Calculations on the reaction OH(surface) + HCl(g) → Cl(surface) + H2O(g) on a-HfO2, initial OH density 6.7 nm⁻², OH → Cl exchange 0.8 nm⁻² (1.20 nm² supercell) with RPBE//r2SCAN+rVV10 (remark: not checked against measurements; one patch of a glass that a learned potential made) yield a mean reaction energy (from zero up to this coverage) of -0.64 eV.

With optB88-vdW//rev-vdW-DF2, we obtain for the reaction SiHF3* → SiHF2* + F* on Co/Si-terminated CoSi(100) (remark: the same calculation in rev-vdW-DF2 missed its lab check) an activation barrier from the adsorbed reactant of 0.66 eV and an energy of the transition state relative to the gas-phase reactant of -0.48 eV.

Calculations on Au at a substitutional site (Au_Ge) in diamond-cubic Ge (total magnetic moment 0 μB for q = -1 and 1 μB for q = -2) with HSE06 hybrid DFT (remark: the spin is unsure) yield a mass-weighted displacement ΔQ between the charge states (-1/-2) of 2.43 amu^½ Å and a largest displacement of an atom between the charge states (-1/-2) of 0.09 Å.

With ωB97X-D3(BJ), we obtain for gaseous C5F10O⁺ (doublet, cation of: perfluoro(3-methyl-2-butanone)) a zero-point energy of 1.695 eV.

With HSE06 ΔSCF, we obtain for a Si atom (bonded to 1 O at 1.65 Å and 3 C at 1.84 to 1.90 Å; 0.8 Å into the 4H-SiC from the interface) in a stack of 4H-SiC(11-20)/SiO2 interface structure (remark: atoms' shifts narrowly missed their lab check; one small model of the interface; the frozen core made Si's shifts 12% too large in test molecules) a core-level Si 2p binding-energy shift (relative to the mean line inside the 4H-SiC) of 0.58 eV.

Calculations on the entrance-channel complex of the gas-phase RuF5 + Si2H6 → RuHF4 + SiH3SiH2F exchange reaction (on the quartet potential energy surface) with ωB97X-D3(BJ) yield an entropy at 298 K and 1 bar relative to the separated reactants of -151.6 J/(mol K), a Ru-Si distance (additional bond between the two reactants) of 3.03 Å, a Ru-Si Mayer bond order (additional bond between the two reactants) of 0.23, a total Hirshfeld charge on the first reactant's atoms of -0.19 e and a net spin population on the first reactant's atoms of 3.01.

With ωB97M-V without VV10//ωB97X-D3(BJ), we obtain for gaseous Zn(OAc)2 (name: bis(acetato)zinc) a dipole moment of 0.12 D.

With r2SCAN+rVV10, we obtain for the reaction [C2H3O2]* + Ru(dmbd)(CO)3 → [C2H3O2]Ru(dmbd)(CO)2* + CO (Ru(dmbd)(CO)3 = tricarbonyl(2,3-dimethylbutadiene)ruthenium) at a full inhibitor layer of acetic acid (bound by AcOH → C2H3O2* + ½ H2; 7.6 per nm²) on clean ruthenium (0001) surface (surface cell area 1.57 nm²) (remark: an unconfirmed saddle) a reacting Ru-O distance at the transition state of 2.59 Å and a reacting Ru-C distance at the transition state of 2.68 Å.

Calculations on the reaction NH2NH* → NH2N* + H* on Rh(211) with rev-vdW-DF2 (remark: this method missed its lab check) yield an activation barrier from the adsorbed reactant of 1.16 eV.

With LC-ωPBE-D3(BJ)/SMD//B3LYP-D4, we obtain for the aqueous cleavage of the Hf-O bond of Hf(OH)3-OAl(OH)2(H2O) (a cluster model of doped or mixed HfO2) by OH⁻ (3 further explicit waters, etchant at 1 mol/L, hydrolysis) (remark: this method missed its lab check; the change with temperature is unreliable; the metal has fewer neighbors than in many solids, so may react far more easily than its film; the metal may hold too few waters; ωB97M-V's barriers on metals are below measured ones; forms with a further bridge, which can be much lower, were left out) a log10 of the Eyring rate per bond in s⁻¹ (80 °C, 1 mol/L of etchant) of 5.9.

With DFT (PBEsol), we obtain for polar orthorhombic (Pca21) HfO2 with Ca on 6.25% of the cation sites and compensating vacancies on 3.12% of the O sites ((001) film at -2% biaxial strain, one quasi-random Hf30Ca2O62 cell, single domain, axis 1 the long one and 3 along the polarization as counted from fluorite) (remark: not checked against measurements) a piezoelectric constant e33 of -0.61 C/m², a piezoelectric constant e31 of -0.41 C/m², a piezoelectric constant e32 of -1.42 C/m², a piezoelectric constant e15 of 0.04 C/m² and a piezoelectric constant e24 of 0.68 C/m².

Calculations on the reaction O(surface) + 2 HBr(g) → 2 Br(surface) + H2O(g) on initially bare rutile TiO2(110), after replacing 3.5 O per nm² by 2 Br each (1.15 nm² cell) with RPBE//r2SCAN+rVV10 (remark: not checked against measurements; sensitive to the slab's thickness) yield a mean reaction energy (from zero up to this coverage) of 0.14 eV and a mean reaction energy (from 2.6 per nm² up to this coverage) of 0.91 eV.

Calculations on Mg/Ta co-substituted anatase TiO2 with 2 Mg and 4 Ta on the Ti sublattice per 12 f.u. (most stable ordering identified (P-1), optimized at zero stress, undistorted anatase axes labeled so that a ≤ b) with PBEsol on r2SCAN+rVV10 geometries (remark: not checked against measurements) yield a mean Born effective charge of Mg along a of 2.37 e, a mean Born effective charge of Mg along b of 2.49 e, a mean Born effective charge of Mg along c of 2.49 e, a mean Born effective charge of O along a of -2.91 e, a mean Born effective charge of O along b of -2.91 e and a mean Born effective charge of O along c of -2.58 e.

With r2SCAN meta-GGA, we obtain for a vacancy–Sn defect pair (Vac_Ga–Sn_Ga) in Ga1 In1 O4 Zn1 (No. 10) (net charge -2, row-wise ordering of Ga and Zn atoms) (remark: such values missed their lab check) an initial-state O 1s binding-energy shift from the perfect crystal (mean over 2 atoms 3.7 Å from the defect's centre) of -1.01 eV.

With r2SCAN + a Boltzmann size-effect model, we obtain for δ′-Al3Li ((111) surface orientation, in-plane transport direction orthogonal to [10-1], no grain boundaries, purely diffuse surface scattering) (remark: not checked against measurements; its bulk resistivity comes from a calculation that missed its lab check) a thin-film resistivity at 295 K (5 nm thick) of 10.7 μΩ cm, a thin-film resistivity at 295 K (10 nm thick) of 7.91 μΩ cm and a thin-film resistivity at 295 K (20 nm thick) of 6.33 μΩ cm.

With transition-state theory with Eckart tunneling on PW6B95-D3(BJ)//ωB97X-D3(BJ), we obtain for the gas-phase oxidative addition Rh(C2H4)Cp + H2 → RhH2(C2H4)Cp (remark: the same calculation in ωB97M-V missed its lab check on rates; in ωB97M-V at 300 °C it's limited by collisions, so only an upper bound; overstated, as the saddle lies below the reactants; may be far slower at low pressure) a log10 of the rate constant in cm³ molecule⁻¹ s⁻¹ (100 °C, high-pressure limit) of -8.8, a log10 of the rate constant in cm³ molecule⁻¹ s⁻¹ (200 °C, high-pressure limit) of -8.8, a log10 of the rate constant in cm³ molecule⁻¹ s⁻¹ (300 °C, high-pressure limit) of -8.7 and a log10 of the rate constant in cm³ molecule⁻¹ s⁻¹ (400 °C, high-pressure limit) of -8.8.

With r2SCAN+rVV10, we obtain for single Ca atom on freestanding monolayer h-BN with a tetravacancy (one B and its three nearest neighbours missing) (at its adsorption site) (remark: this method missed its lab check) a distance from the sheet's mid-plane of 1.06 Å.

Calculations on the gas-phase dissociative ionization e⁻ + HfCl3 → HfCl2⁺ + Cl + 2 e⁻ with CCSD(T)//ωB97X-D3(BJ) (remark: not checked against measurements) yield a thermochemical threshold energy at 0 K of 12.71 eV.

With B2GP-PLYP-D3(BJ)//ωB97X-D3(BJ), we obtain for gaseous SnCpCl3 (name: trichloro(cyclopentadienyl)tin) (remark: not checked against measurements) a vertical ionization energy of 9.02 eV, an adiabatic ionization energy of 8.56 eV, a vertical electron affinity of 0.83 eV, an adiabatic electron affinity of 2.08 eV and an anion vertical detachment energy of 3.35 eV.

Calculations on gaseous WF3(OH)3 with PBE0-D3(BJ) yield a W-F distance (centre to ligand) of 1.874 Å, a W-O distance (centre to ligand) of 1.862 Å, an intrinsic atomic orbital charge on the central W of 2.28 e and a Bader charge on the central W of 3.40 e.

Calculations on W in place of one Ti atom 2.2 Å below the TiN(100) surface with rev-vdW-DF2 (remark: this method missed its lab check on pure metals) yield a substitution energy (W taken from solid W, Ti returned to solid Ti) of 3.40 eV and a segregation energy (from the like site 4.2 Å deep, negative if this site is favored) of -0.16 eV.

Calculations on an O atom (bonded to 3 In and 1 Ga; to 2 In and 2 Zn without the defect; 3.56 Å from the defect) at interstitial H (charge -1; as a hydroxyl; nearest metals In at 2.5 Å, In at 2.6 Å, In at 2.7 Å, Zn at 2.8 Å and In at 2.8 Å) in a-InGaZnO (In:Ga:Zn = 3:1:1) with LAK on r2SCAN geometries (remark: such values missed their lab check; a learned potential made the glass; metals trap two of the electrons, and in HSE06 such forms are almost never as stable as charge +1; includes a lasting rearrangement of the glass) yield a quadrupole coupling C_Q of ¹⁷O of -2.04 MHz.

With r2SCAN+rVV10 with HSE06 band edges, we obtain for W on Cd's site in wurtzite CdS (P63mc) (remark: a further charge may be stable) a lowest stable charge of 0.00 e.

With DFT (PBEsol), we obtain for wz-Al0.75Sc0.25N with Ti and compensating vacancies on 12.5% and 4.17% of the cation lattice sites, respectively (zero external stress, random alloy modelled by one Al28Sc12Ti6N48 SQS, no domain walls) (remark: the same calculation in r2SCAN+rVV10 missed its lab check; uncertain, as one strain is very soft; functionals disagree widely) a piezoelectric constant d33 of 104.1 pm/V.